PBE0-D3(BJ)/SMD//B3LYP-D4 gives the reaction of the F⁻ anion with SiH2(GeH3)–GeH3 (model compound for SiGe) that cleaves the Si–Ge linkage in water (+1 explicit H2O, [etchant] = 1 M, associative route) (remark: this method missed its lab check; with so few waters the separated reactants lie too high, so the etchant seems too reactive) a Gibbs free energy of the product complex relative to the separated reactants at 25 °C of -38.1 kJ mol⁻¹.